Computed values

K<sub>3</sub>AgSn<sub>3</sub>Se<sub>8</sub> (P4/nbm) by r2SCAN+rVV10 => linear pressure coefficient of E<sub>g</sub> -21.3 meV/GPa, computed band-gap deformation potential dE_g/d ln V 0.46 eV, computed derivative of the smallest direct gap with respect to ln V 0.38 eV, bulk modulus −V(∂P/∂V) 21.7 GPa
K<sub>2</sub>Cu(SeO<sub>3</sub>)<sub>2</sub> (C2/m) by HSE06 => computed direct gap E<sub>g</sub>^dir 4.13 eV
Ta7Mn6 (R-3m) by r²SCAN => abs(m<sub>spin</sub>) on Mn (SOC) 2.54 μ_B
TiSnSe<sub>2</sub> (P-6m2) by r²SCAN => shortest Ti–Se bond length 2.56 Å, shortest Sn–Se bond length 2.93 Å
Zr<sub>4</sub>O<sub>5</sub>N<sub>2</sub> (P1) by r²SCAN => compression modulus 224 GPa
Sc<sub>2</sub>Ir<sub>4</sub>GaSi<sub>3</sub> (P-4m2) by r²SCAN => number of electrons in occupied 3d states per Sc atom 1.7, mean energy of the filled scandium 3d states measured from the Fermi level -2.24 eV, number of electrons in occupied 5d states per Ir atom 8.2, mean energy of the filled iridium 5d states measured from the Fermi level -3.44 eV, number of electrons in occupied 4s states per Ga atom 1.1, mean energy of the filled gallium 4s states measured from the Fermi level -7.59 eV
BaPuPt<sub>2</sub>As<sub>2</sub> (P-3m1) by HSE06 => computed bandgap 0.00 eV
CeMgNi4 (F-43m) by r²SCAN => reflectivity for light of wavelength 450 nm 52 %, reflectivity for light of wavelength 550 nm 63 %, reflectivity for light of wavelength 633 nm 61 %, reflectivity for light of wavelength 650 nm 61 %
KRuHCl<sub>6</sub> (P-1) by r2SCAN+rVV10 => convex hull distance ΔE<sub>hull</sub> 44 meV/atom, cohesive energy 3.07 eV atom⁻¹, density 2.89 g/cm^3
C6H6NO8PrS (P-1) by r2SCAN+rVV10 => average QTAIM atomic volume of N 8.7 Å³, average QTAIM atomic volume of H 4.3 Å³, average QTAIM atomic volume of Pr 16.3 Å³, average QTAIM atomic volume of C 9.1 Å³, average QTAIM atomic volume of O 15.2 Å³, average QTAIM atomic volume of S 3.5 Å³
Na5CuO4 (P4/nmm) by r²SCAN => ab-plane effective electron mass 0.66 m0, electron effective mass along the c axis 2.3 m0
Rb2TcI2Br4 (C2/m) by r2SCAN+rVV10 => average volume per atom 34.4 Å³/atom
Hf<sub>5</sub>MnSn<sub>2</sub> (I4/mcm) by r²SCAN => computed band-gap energy (incl. SOC) 0.00 eV
TlPaTeO6 (P-31c) by r2SCAN shifted to the HSE06 gap => long-wavelength limit of the optical refractive index n<sub>∞</sub> 1.93, electronic part of the relative permittivity (ε<sub>el</sub>) 3.73, refractive index n (λ = 589 nm) 1.98, static electronic birefringence 0.111, birefringence at 589 nm 0.118, Abbe number 24
CaTa<sub>2</sub>O<sub>3</sub>(PO<sub>4</sub>)<sub>2</sub> (C2/c) by r²SCAN => computed bandgap 3.92 eV
Sc<sub>3</sub>RuGa<sub>2</sub>Al<sub>3</sub> (P-62m) by r²SCAN (remark: metallic, and in good metals electrons carry most of the heat) => electronic thermal conductivity κ<sub>e</sub> at 300 K estimated using the Wiedemann-Franz law 29 W/m-K, B/G 1.50, longitudinal acoustic velocity 6.47 km/s, transverse sound velocity 3.84 km/s, average sound velocity 4.25 km/s, Debye temperature T<sub>D</sub> 487 K, minimal lattice thermal conductivity (k<sub>min</sub>) 1.2 W/m-K